DFT results

Compound; System; Theory; Remark; Result
the reaction MoOI4* → MoI4* + O* on Mo/Si-terminated tetragonal MoSi2(110); -; harmonic transition-state theory on optB88-vdW//rev-vdW-DF2; the same calculation in rev-vdW-DF2 missed its lab check on barriers; "200 °C forward rate constant, log10(k/s⁻¹) 4.3; 300 °C forward rate constant, log10(k/s⁻¹) 5.8; 400 °C forward rate constant, log10(k/s⁻¹) 6.8; log10 of the reverse rate constant in s⁻¹ at 300 °C, per site at unit coverages 0.7; log10 of the reactive sticking probability at 300 °C 0.0"
reaction AlH(Cp)* → AlH* + (Cp)* on Al/Ir-terminated IrAl(110); -; harmonic transition-state theory on RPBE//rev-vdW-DF2; only an estimate, as no saddle converged; "200 °C forward rate constant, log10(k/s⁻¹) 5.9; 300 °C forward rate constant, log10(k/s⁻¹) 7.3; 400 °C forward rate constant, log10(k/s⁻¹) 8.2; log10 of the reverse rate constant in s⁻¹ at 300 °C, per site at unit coverages 6.7"
reaction RuCp(CO)* → Ru(CO)* + (Cp)* on Ru(10-11); -; harmonic transition-state theory on RPBE//rev-vdW-DF2; DFT didn't follow the whole path; "200 °C forward rate constant, log10(k/s⁻¹) -2.9; 300 °C forward rate constant, log10(k/s⁻¹) -0.2; 400 °C forward rate constant, log10(k/s⁻¹) 1.8; log10 of the reverse rate constant in s⁻¹ at 300 °C, per site at unit coverages 2.8"
the reaction CHCHO* → CHCO* + H* on Mo(111); -; harmonic transition-state theory on rev-vdW-DF2; this method missed its lab check on barriers; "200 °C forward rate constant, log10(k/s⁻¹) 9.4; 300 °C forward rate constant, log10(k/s⁻¹) 10.0; 400 °C forward rate constant, log10(k/s⁻¹) 10.4; log10 of the reverse rate constant in s⁻¹ at 300 °C, per site at unit coverages 4.5"
Al(N(CH3)2)Cl* → Al(N(CH3)2)* + Cl* on Al-terminated RuAl(100); -; harmonic transition-state theory on RPBE//rev-vdW-DF2; -; "200 °C forward rate constant, log10(k/s⁻¹) 7.2; 300 °C forward rate constant, log10(k/s⁻¹) 8.1; 400 °C forward rate constant, log10(k/s⁻¹) 8.8; log10 of the reverse rate constant in s⁻¹ at 300 °C, per site at unit coverages 8.7"
*H2O → *OH + *H on the Al/Sc-terminated Al3Sc(111) facet; -; harmonic transition-state theory on r2SCAN+rVV10//rev-vdW-DF2; the same calculation in rev-vdW-DF2 missed its lab check on barriers; "200 °C forward rate constant, log10(k/s⁻¹) 5.6; 300 °C forward rate constant, log10(k/s⁻¹) 6.8; 400 °C forward rate constant, log10(k/s⁻¹) 7.6; log10 of the reverse rate constant in s⁻¹ at 300 °C, per site at unit coverages -3.8; log10 of the reactive sticking probability at 300 °C -0.9"
Br atom transfer from adsorbed SiH3Br to the Si-terminated Mo3Si(110) surface, leaving SiH3*; -; harmonic transition-state theory on r2SCAN+rVV10//rev-vdW-DF2; "the same calculation in rev-vdW-DF2 missed its lab check on barriers; it probably has a faster way to split"; "200 °C forward rate constant, log10(k/s⁻¹) 11.2; 300 °C forward rate constant, log10(k/s⁻¹) 11.4; 400 °C forward rate constant, log10(k/s⁻¹) 11.6; log10 of the reverse rate constant in s⁻¹ at 300 °C, per site at unit coverages 10.3; log10 of the reactive sticking probability at 300 °C 0.0"
cyclo[CCCHCHCHCH]* + O* → cyclo[CCCCHCHCH]* + OH* on Ir(111); -; harmonic transition-state theory on optB88-vdW//rev-vdW-DF2; the same calculation in rev-vdW-DF2 missed its lab check on barriers; "log10(k_f/s⁻¹) at 200 °C, per site at unit coverages -3.8; log10(k_f/s⁻¹) at 300 °C, per site at unit coverages -0.9; log10(k_f/s⁻¹) at 400 °C, per site at unit coverages 1.2; log10 of the reverse rate constant in s⁻¹ at 300 °C, per site at unit coverages 7.0"
the reaction SiI3OCH(CH3)2* → CH3CH(CH3)O* + SiI3* on Si-terminated C54-TiSi2(111); -; harmonic transition-state theory on r2SCAN+rVV10//rev-vdW-DF2; "the same calculation in rev-vdW-DF2 missed its lab check on barriers; only an estimate, as no saddle converged"; "200 °C forward rate constant, log10(k/s⁻¹) 3.3; 300 °C forward rate constant, log10(k/s⁻¹) 5.0; 400 °C forward rate constant, log10(k/s⁻¹) 6.1; log10 of the reverse rate constant in s⁻¹ at 300 °C, per site at unit coverages -1.4; log10 of the reactive sticking probability at 300 °C -6.7"
*AlH(CH3) → *Al(CH3) + *H on the Al/Ni-terminated NiAl(110) facet; -; harmonic transition-state theory on RPBE//rev-vdW-DF2; -; "200 °C forward rate constant, log10(k/s⁻¹) 12.5; 300 °C forward rate constant, log10(k/s⁻¹) 12.6; 400 °C forward rate constant, log10(k/s⁻¹) 12.7; log10 of the reverse rate constant in s⁻¹ at 300 °C, per site at unit coverages 11.5"
elementary step SiH2Cl2* + * → SiHCl2* + H* on Rh(211); -; harmonic transition-state theory on rev-vdW-DF2; "this method missed its lab check on barriers; it probably has a faster way to split; the saddle is mainly another motion than the bond's breaking; further bonds break past the saddle"; "200 °C forward rate constant, log10(k/s⁻¹) 12.3; 300 °C forward rate constant, log10(k/s⁻¹) 12.3; 400 °C forward rate constant, log10(k/s⁻¹) 12.4; log10 of the reverse rate constant in s⁻¹ at 300 °C, per site at unit coverages -3.3; log10 of the reactive sticking probability at 300 °C 0.0"
elementary step AlH(CH3)2* + CuI* → AlH(CH3)2I* + Cu* on Al-terminated θ-CuAl2(001); -; harmonic transition-state theory on r2SCAN+rVV10//rev-vdW-DF2; "the same calculation in rev-vdW-DF2 missed its lab check on barriers; the surface itself rearranges"; "log10(k_f/s⁻¹) at 200 °C, per site at unit coverages 5.4; log10(k_f/s⁻¹) at 300 °C, per site at unit coverages 6.6; log10(k_f/s⁻¹) at 400 °C, per site at unit coverages 7.3; log10 of the reverse rate constant in s⁻¹ at 300 °C, per site at unit coverages 9.0"
PtCl(CO)2 dissociation into PtCl(CO) and CO on the Si-terminated (011) surface of PtSi (lattice axes b < a < c); -; harmonic transition-state theory on RPBE//rev-vdW-DF2; "a bond is so stretched that an adsorbate may be little more than its pieces; the barrier may be too low, as DFT didn't follow the whole path"; "200 °C forward rate constant, log10(k/s⁻¹) 7.9; 300 °C forward rate constant, log10(k/s⁻¹) 8.8; 400 °C forward rate constant, log10(k/s⁻¹) 9.5"
the reaction Co(CO)2(NO)* → Co(CO)(NO)* + CO* on Al/Co-terminated CoAl(110); -; harmonic transition-state theory on optB88-vdW//rev-vdW-DF2; the same calculation in rev-vdW-DF2 missed its lab check on barriers; "200 °C forward rate constant, log10(k/s⁻¹) 9.2; 300 °C forward rate constant, log10(k/s⁻¹) 9.7; 400 °C forward rate constant, log10(k/s⁻¹) 10.1; log10 of the reverse rate constant in s⁻¹ at 300 °C, per site at unit coverages 7.1"
reaction Ta(N(CH3)2)2(NH2)* → Ta(N(CH3)2)2* + NH2* on N-terminated ε-TaN(10-11); -; harmonic transition-state theory on r2SCAN+rVV10//rev-vdW-DF2; the same calculation in rev-vdW-DF2 missed its lab check on barriers; "200 °C forward rate constant, log10(k/s⁻¹) 4.5; 300 °C forward rate constant, log10(k/s⁻¹) 6.0; 400 °C forward rate constant, log10(k/s⁻¹) 7.0; log10 of the reverse rate constant in s⁻¹ at 300 °C, per site at unit coverages 0.7"
the reaction Al(CH3)Cl2* → AlCl2* + CH3* on Cu(111); -; harmonic transition-state theory on r2SCAN+rVV10//rev-vdW-DF2; the same calculation in rev-vdW-DF2 missed its lab check on barriers; "200 °C forward rate constant, log10(k/s⁻¹) 5.3; 300 °C forward rate constant, log10(k/s⁻¹) 6.5; 400 °C forward rate constant, log10(k/s⁻¹) 7.4; log10 of the reverse rate constant in s⁻¹ at 300 °C, per site at unit coverages 10.3; log10 of the reactive sticking probability at 300 °C 0.0"
O–P bond cleavage in adsorbed PO, leaving O* and P*, on CoSi2(111) with Si termination; -; harmonic transition-state theory on optB88-vdW//rev-vdW-DF2; the same calculation in rev-vdW-DF2 missed its lab check on barriers; "200 °C forward rate constant, log10(k/s⁻¹) 3.9; 300 °C forward rate constant, log10(k/s⁻¹) 5.5; 400 °C forward rate constant, log10(k/s⁻¹) 6.6; log10 of the reverse rate constant in s⁻¹ at 300 °C, per site at unit coverages 9.0"
reaction Co(tmeda)Cl2* + SiCl3* → Co(tmeda)Cl* + SiCl4* on Co/Si-terminated CoSi(100); tmeda: tetramethylethylenediamine; harmonic transition-state theory on optB88-vdW//rev-vdW-DF2; "the same calculation in rev-vdW-DF2 missed its lab check on barriers; the saddle has no imaginary mode on a rigid slab; the barrier may be far too high, as the path may not begin at the reactant's lowest pose"; "log10(k_f/s⁻¹) at 200 °C, per site at unit coverages -6.7; log10(k_f/s⁻¹) at 300 °C, per site at unit coverages -3.1; log10(k_f/s⁻¹) at 400 °C, per site at unit coverages -0.6; log10 of the reverse rate constant in s⁻¹ at 300 °C, per site at unit coverages 9.2"
the reaction BN* → B* + N* on Al/Rh-terminated RhAl(110); -; harmonic transition-state theory on optB88-vdW//rev-vdW-DF2; the same calculation in rev-vdW-DF2 missed its lab check on barriers; "200 °C forward rate constant, log10(k/s⁻¹) -5.6; 300 °C forward rate constant, log10(k/s⁻¹) -2.3; 400 °C forward rate constant, log10(k/s⁻¹) 0.0; log10 of the reverse rate constant in s⁻¹ at 300 °C, per site at unit coverages 5.5"
the reaction CHOH* → COH* + H* on Ni-terminated δ-Ni2Si(100) (axes b < a < c); -; harmonic transition-state theory on r2SCAN+rVV10//rev-vdW-DF2; the same calculation in rev-vdW-DF2 missed its lab check on barriers; "200 °C forward rate constant, log10(k/s⁻¹) 8.1; 300 °C forward rate constant, log10(k/s⁻¹) 9.0; 400 °C forward rate constant, log10(k/s⁻¹) 9.7; log10 of the reverse rate constant in s⁻¹ at 300 °C, per site at unit coverages 9.7"
I atom transfer from adsorbed SiHI2 to the Si-terminated NiSi2(111) surface, leaving SiHI*; -; harmonic transition-state theory on r2SCAN+rVV10//rev-vdW-DF2; the same calculation in rev-vdW-DF2 missed its lab check on barriers; "200 °C forward rate constant, log10(k/s⁻¹) 5.4; 300 °C forward rate constant, log10(k/s⁻¹) 6.7; 400 °C forward rate constant, log10(k/s⁻¹) 7.5; log10 of the reverse rate constant in s⁻¹ at 300 °C, per site at unit coverages 5.3"
the reaction CH3CH(C)NC(CH3)N* → CH3C(N)N* + CH3CHC* on Co(0001); -; harmonic transition-state theory on RPBE//rev-vdW-DF2; -; "200 °C forward rate constant, log10(k/s⁻¹) 2.4; 300 °C forward rate constant, log10(k/s⁻¹) 4.3; 400 °C forward rate constant, log10(k/s⁻¹) 5.7; log10 of the reverse rate constant in s⁻¹ at 300 °C, per site at unit coverages 3.7"
reaction Pt(MeCp)(CH3)* → Pt(CH3)* + (MeCp)* on Pt(111); -; harmonic transition-state theory on rev-vdW-DF2; this method missed its lab check on barriers; "200 °C forward rate constant, log10(k/s⁻¹) 8.3; 300 °C forward rate constant, log10(k/s⁻¹) 9.2; 400 °C forward rate constant, log10(k/s⁻¹) 9.9; log10 of the reverse rate constant in s⁻¹ at 300 °C, per site at unit coverages 7.6"
O–P bond cleavage in adsorbed PO, leaving O* and P*, on Al3Ti(110) with Al termination; -; harmonic transition-state theory on optB88-vdW//rev-vdW-DF2; "the same calculation in rev-vdW-DF2 missed its lab check on barriers; the saddle is mainly another motion than the bond's breaking"; "200 °C forward rate constant, log10(k/s⁻¹) 11.3; 300 °C forward rate constant, log10(k/s⁻¹) 11.6; 400 °C forward rate constant, log10(k/s⁻¹) 11.8; log10 of the reverse rate constant in s⁻¹ at 300 °C, per site at unit coverages -3.7"
reaction between surface-bound HCl and O that leaves OH and Cl adsorbed on an IrSi(011) surface terminated by silicon (axis lengths b < a < c); -; harmonic transition-state theory on RPBE//rev-vdW-DF2; -; "log10(k_f/s⁻¹) at 200 °C, per site at unit coverages 11.6; log10(k_f/s⁻¹) at 300 °C, per site at unit coverages 11.9; log10(k_f/s⁻¹) at 400 °C, per site at unit coverages 12.1; log10 of the reverse rate constant in s⁻¹ at 300 °C, per site at unit coverages -8.7"
H* + RuH2* → H2* + RuH* on Ru/Si-terminated CsCl-type RuSi(110); -; harmonic transition-state theory on r2SCAN+rVV10//rev-vdW-DF2; "the same calculation in rev-vdW-DF2 missed its lab check on barriers; the path may rise further; only an estimate, as no saddle converged"; "log10(k_f/s⁻¹) at 200 °C, per site at unit coverages 5.8; log10(k_f/s⁻¹) at 300 °C, per site at unit coverages 7.0; log10(k_f/s⁻¹) at 400 °C, per site at unit coverages 7.8; log10 of the reverse rate constant in s⁻¹ at 300 °C, per site at unit coverages 11.7"
Cl atom transfer from adsorbed SiCl4 to the Si-terminated Mo5Si3(110) surface, leaving SiCl3*; -; harmonic transition-state theory on optB88-vdW//rev-vdW-DF2; the same calculation in rev-vdW-DF2 missed its lab check on barriers; "200 °C forward rate constant, log10(k/s⁻¹) 6.2; 300 °C forward rate constant, log10(k/s⁻¹) 7.2; 400 °C forward rate constant, log10(k/s⁻¹) 8.0; log10 of the reverse rate constant in s⁻¹ at 300 °C, per site at unit coverages -5.6; log10 of the reactive sticking probability at 300 °C -4.3"